Calculated properties

| Formula | Symmetry | Case | Theory | Remark | Result |
|---|---|---|---|---|---|
| (100)-oriented ScNbB₂ surface | Pmn2₁ | 6.3 Å thin film | PBE | - | density of states within about 0.2 eV of the Fermi level 0.467 states/eV per atom |
| ordered Nb₀.₅Ta₀.₅C | P4/mmm | - | LDA | - | density of states within about 0.2 eV of the Fermi level 0.346 states/eV per atom; mean Fermi velocity 8.459 10⁵ m/s |
| (101̄0)-oriented NbMo₂ surface | P3̄m1 | 15.5 Å thin film | PBEsol | - | density of states within about 0.2 eV of the Fermi level 0.707 states/eV per atom |
| TaWGe2Si2 | - | (100) film, about 8 Å thick (on the ordered crystal's own axes), with Sn for the outermost Ge | PW91 | - | density of states within about 0.2 eV of the Fermi level 0.575 states/eV per atom |
| PdSi (palladium monosilicide) | P2₁3 | (001) face, 4.8 Å thin film | PBEsol | - | density of states within about 0.2 eV of the Fermi level 0.289 states/eV per atom |
| PtNiGe2 | P21/m | - | r2SCAN | - | density of states within about 0.2 eV of the Fermi level 0.346 states/eV per atom |
| TaMoSe₄ | Cm | atomically thin sheet, 1L nanosheet | r2SCAN | - | density of states within about 0.2 eV of the Fermi level 0.515 states/eV per atom |
| (112̄0)-oriented ScIn₃C₃ surface | P6̄m2 | 3.8 Å thin film | r2SCAN | - | density of states within about 0.2 eV of the Fermi level 0.505 states/eV per atom |
| (001)-oriented C54 titanium disilicide surface | Fddd | 4.2 Å thin film | PBEsol | - | density of states within about 0.2 eV of the Fermi level 0.799 states/eV per atom |
| (101̄1)-oriented D019 Mg₀.₇₅Cd₀.₂₅ surface | - | 11.0 Å thin film | LDA | doubtful | density of states within about 0.2 eV of the Fermi level 0.500 states/eV per atom |
| (010)-oriented Mo₃Al surface | Immm | 8.8 Å thin film | PBEsol | - | density of states within about 0.2 eV of the Fermi level 0.864 states/eV per atom |
| epsilon-Ag₃Sn | - | - | PBE+D3 | - | density of states within about 0.2 eV of the Fermi level 0.259 states/eV per atom |
| HfNbS₄ | P2/m | atomically thin sheet, thickness of 4 layers | PBE+D3(BJ) | doubtful | density of states within about 0.2 eV of the Fermi level 0.406 states/eV per atom |
| NbW2Mo | Cmm2 | (010) surface, 9.0 Å film | PBE | - | density of states within about 0.2 eV of the Fermi level 0.778 states/eV per atom |
| CoSn₂ (cobalt distannide) | I4/mcm | (101) face, 6.1 Å thin film | PBE | - | density of states within about 0.2 eV of the Fermi level 0.729 states/eV per atom |
| TiNiSi₂ | - | (001) surface slab, about 10 Å thick, orientation given in the ordered crystal's axes, with zirconium in place of the outermost titanium | PBEsol | doubtful | density of states within about 0.2 eV of the Fermi level 0.498 states/eV per atom |